At the MACE-MPA-0+D3(BJ) (machine-learned potential) level, hexagonal KInO₂ [P6₃/mmc, hexagonal] shows a lowest Γ-point phonon frequency excluding acoustic modes (imaginary reported as negative) of 51.75 cm-1.
According to GGA-PBEsol, cubic Ir₂Si [Fm-3m, cubic] has a lowest Γ-point phonon frequency excluding acoustic modes (imaginary reported as negative) of 159.4 cm-1.
At the GGA-PBEsol level, tetragonal TiCuSb [I4/mmm, tetragonal] shows a lowest Γ-point phonon frequency excluding acoustic modes (imaginary reported as negative) of 79.95 cm-1.
According to GGA-PBEsol, Ti6WO12 [R-3] has a lowest Γ-point phonon frequency excluding acoustic modes (imaginary reported as negative) of 107.0 cm-1.
According to SevenNet-0 (machine-learned potential), hexagonal HfNi₃Ge₂ [P6₃/mmc, hexagonal] has a lowest Γ-point phonon frequency excluding acoustic modes (imaginary reported as negative) of 26.00 cm-1.
At the GGA-PBEsol level, SnGe2Se2Te [Cmc21] shows a lowest Γ-point phonon frequency excluding acoustic modes (imaginary reported as negative) of 38.58 cm-1.
According to GGA-PBEsol, rhombohedral Cr₂RhN [R3m, rhombohedral] has a lowest Γ-point phonon frequency excluding acoustic modes (imaginary reported as negative) of 143.1 cm-1.
At the GGA-PBEsol level, orthorhombic YIrZn [Cmcm, orthorhombic] shows a lowest Γ-point phonon frequency excluding acoustic modes (imaginary reported as negative) of 86.65 cm-1.